Computed values

According to r2SCAN meta-GGA, Pd2PtHg2O8 (space group C2/m) has a mean bond length between the Hg site and its 5 nearest neighbours of 2.347 Å.